{"compound": "Ta2WMoP4", "space_group": "Pmm2", "method": "LDA", "remark": "doubtful: it includes the strain energy of another functional's geometry", "enthalpy of formation [eV/atom]": -0.8}
{"compound": "Hf2TiS5Se", "space_group": "Cm", "method": "rVV10", "remark": "doubtful", "CBM effective mass [mₑ]": 0.72}
{"compound": "AuCu4", "space_group": "I4/m, #87", "method": "PET-OMAD-S (machine-learned potential)", "average volume per atom [Å^3/atom]": 13}
{"compound": "HfSi2GeO8", "space_group": "Cmm2, #35", "method": "optPBE-vdW", "enthalpy of formation [eV/atom]": -2.7}
{"compound": "Zr2C", "space_group": "P42/mnm, #136", "method": "SCAN", "density of states N(E) averaged over approximately EF ± 0.2 eV [states/eV per atom]": 0.676}
{"compound": "ZrNi6Si4", "space_group": "P-6m2, #187", "method": "HSE06", "average volume per atom [Å^3/atom]": 12}
{"compound": "Mo6PtCu", "space_group": "Pm-3", "method": "r2SCAN", "theoretical bandgap energy [eV]": 0.0}
{"compound": "CsBeP", "space_group": "P-6m2", "method": "r2SCAN", "enthalpy of formation [eV/atom]": -0.5}
{"compound": "LaCuGa2", "space_group": "R-3m, #166", "method": "AM05", "average volume per atom [Å^3/atom]": 20}
{"compound": "Ba2PdO4", "space_group": "Cmmm, #65", "method": "r2SCAN", "remark": "doubtful", "CBM effective mass [mₑ]": 3.04}
{"compound": "Cd2MnS3", "space_group": "P63mc, #186", "system": "+1% (11-20) biaxial strain", "method": "PET-OMat-S (machine-learned potential)", "remark": "not the ground state", "lowest Γ-point phonon frequency excluding acoustic modes (imaginary reported as negative) [cm^-1]": 25.16}
{"compound": "ordered Ba0.5Ca0.5AuP", "space_group": "P-3m1, #164", "method": "PBEsol", "elastic constant C44 [GPa]": 34.48, "isotropic Poisson ratio (VRH)": 0.275, "longitudinal wave velocity of the polycrystalline aggregate [km s⁻¹]": 3.964, "transverse elastic wave velocity in the polycrystal [km s⁻¹]": 2.207, "θD from the mean sound velocity [K]": 259.7}
{"compound": "ZrWCoSi2", "space_group": "I-4m2, #119", "method": "r2SCAN", "density of states N(E) averaged over approximately EF ± 0.2 eV [states/eV per atom]": 0.575, "electron spin polarization in an energy window around EF [%]": -18.06, "largest on-site spin moment [μ_B]": 1.565}
{"compound": "InGeCrF6", "space_group": "P3, #143", "system": "under uniaxial strain of -0.75% in the [11-20] direction", "method": "r2SCAN+rVV10", "lowest Γ-point phonon frequency excluding acoustic modes (imaginary reported as negative) [cm^-1]": 54.65}
{"compound": "ordered BeZn0.5Cd0.5S2", "space_group": "Pc, #7", "method": "SevenNet-0 (machine-learned potential)", "average volume per atom [Å^3/atom]": 18}
{"compound": "D1a MoNi4", "system": "+3% (001) biaxial strain", "method": "TM", "density of states N(E) averaged over approximately EF ± 0.2 eV [states/eV per atom]": 0.984}